| formula | space group | case | theory | result |
|---|---|---|---|---|
| ScCuRbF$_{6}$ | P312 | on the lattice of RbCuAlF6 | r2SCAN meta-GGA | ⟨d$_{NN}$⟩ 2.067 Å; Sc-site bond length averaged over the 6 nearest neighbours 2.005 Å |
| Co4Ni3Cu | P2/m | +2% uniaxial strain along [010], other dimensions held | GGA-PBEsol | ⟨d$_{NN}$⟩ 2.440 Å; shortest Ni nearest-neighbour distance 2.425 Å; first-shell Ni bond distance (max.) 2.507 Å |
| rhombohedral LaGaO3 | R-3c | +3.6% shear strain between [0001] and [1-100] | HSE06 hybrid DFT | ⟨d$_{NN}$⟩ 2.055 Å; shortest O nearest-neighbour distance 1.958 Å; first-shell O bond distance (max.) 2.001 Å |
| InS (indium monosulfide) | Pnnm | +3% shear strain between [010] and [001] | r2SCAN meta-GGA | ⟨d$_{NN}$⟩ 2.526 Å; shortest In nearest-neighbour distance 2.526 Å; first-shell In bond distance (max.) 2.802 Å |